CoPt₆Sn [P4/mmm] by PBEsol → lattice constant a 3.917 Å, lattice constant c 7.880 Å, density 18.51 g/cm³, mean distance to the nearest neighbour 2.721 Å, shortest distance from Co to its first shell of neighbours 2.705 Å, longest distance from Co to its first shell of neighbours 2.770 Å
Lu₂CCl₂ [R3̄m] by HSE06+D3 → computed smallest direct gap 1.912 eV, hole mass (harmonic mean over directions) 0.947 m_e
Rb₂Na₂Au₂SbP [Pm] by r2SCAN → mean electron effective mass 0.21 electron masses
TiNb2Ru4Al [R3m], R3m order with 50% unlike pairs by HSE06 (remark: doubtful: it includes the strain energy of another functional's geometry) → energy relative to the R-3m order with 100% unlike pairs 14.95 meV/atom
CoIrAl [F4̄3m] by PET-OMat-S (machine-learned potential) → formation energy -0.10 eV per atom
SiBi₄Se₇ [P3̄m1] by HSE06 → computed band gap 0.82 eV
Hg₂GeSiP₄ [I4̄] by PET-OMat-S (machine-learned potential) → shear modulus (Hill average) 37.30 GPa, Young's modulus (Hill average) 94.88 GPa, elastic constant C11 106.5 GPa, elastic constant C12 50.61 GPa, elastic constant C13 54.00 GPa, elastic constant C33 93.96 GPa
Cd2Pb3Sn3S8 [Pmm2] by SOGGA → volume 23.1 Å³ per atom
CsRb3Pd2H8 [P-4], at 2 GPa by PBEsol (remark: doubtful) → hole mass (harmonic mean over directions) 7.708 m_e
HfPdNiGa [F-43m] by r2SCAN → formation energy -0.61 eV per atom
CoCuSn [I4mm], at 8 GPa by r2SCAN → volume 13.6 Å³ per atom
W₄ReMo₃Sn₄ [Amm2], +1.5% (100) biaxial strain, out-of-plane dimension fixed by r2SCAN → density of states within about 0.4 eV of the Fermi level 0.412 states/eV per atom, energy relative to the unstrained cell 10.23 meV/atom, mean in-plane stress, positive in tension 5.383 GPa